Simulation summary

Calculations on Ca4CdSi2Zn (P4/mmm, tetragonal) with optB88-vdW (remark: doubtful: it includes the strain energy of another functional's geometry) yield a mixing energy relative to Ca2ZnSi and Ca2CdSi in the Fm-3m structure of 0.156 meV atom⁻¹.